Simulation summary

We ran HSE06 on C on O's site next to Sn on Hf's site in monoclinic HfO2 (P21/c) (charge +1, spin 1/2, on the O site with 3 Hf at a mean 2.08 Å, about C1 symmetry, nucleus: Sn with 5 O at 2.06 to 2.19 Å and 1 C at 2.14 Å, part of the defect, 2.14 Å from the atom with the most spin) (remark: this charge is never the stable one; the isotropic part lacks core polarization) and found that its principal ¹¹⁹Sn hyperfine coupling constant of smallest magnitude is 724 MHz, its ¹¹⁹Sn HFC tensor principal value (second largest in magnitude) is 734 MHz and its largest-magnitude ¹¹⁹Sn A-tensor principal component is 758 MHz. We ran r2SCAN on a Ga atom (bonded to 4 O; to 5 O without the defect; 2.41 Å from the defect) at interstitial H (charge +1; as a hydroxyl; nearest metals Ga at 2.4 Å, Zn at 2.5 Å, In at 2.6 Å, In at 3.1 Å and Zn at 3.1 Å) in a-InGaZnO$_4$ (cooling rate 3 K/ps) (remark: not checked against measurements; a learned potential made the glass; without the cell's charged background, about 0.2 eV higher per unit of positive charge; with the core hole its sign may differ) and found that its initial-state Ga 1s binding energy relative to the average for gallium in the defect-free film is 0.28 eV and its initial-state Ga 1s core-level shift (CLS) from the same atom's binding energy in the pristine structure is 0.39 eV. We ran transition-state theory on RPBE//r2SCAN+rVV10 on the etch step (*O)2SiF2 + SF4(g) → (*O)SiF3 + *OSF3 (SF4 breaking the Si-O back bond; once the site has reacted with 1 HF) on amorphous SiO$_2$ with a surface OH density of 4.1 nm⁻² (at the Si that starts bonded to F at 1.57, F at 1.58, O at 1.59 and O at 1.61 Å, whose 1.61 Å bond breaks, 1.45 nm² cell) (remark: r2SCAN+rVV10 missed its lab check on barriers; a higher saddle may lie on the way; a lower path may exist; one patch of a glass that a learned potential made; one site of one small amorphous model; the surface is metastable, as it has a lower form) and found that its log10 of the elementary-step rate per free surface site in s⁻¹ from the gas at p = 1 Torr and T = 25 °C is -20.3, its log10 of the elementary-step rate per free surface site in s⁻¹ from the gas at p = 1 Torr and T = 250 °C is -11.4 and its log10 of the elementary-step rate per free surface site in s⁻¹ from the gas at p = 1 Torr and T = 600 °C is -6.5. We ran HSE06 on an Y atom occupying an Al lattice site in w-AlN (net spin 1 μB at charge +1 and 0 μB at charge 0) (remark: such barriers missed their lab check, and real ones can be far lower) and found that its classical activation energy for hole capture at charge 0, from the CC diagram is 0.13 eV.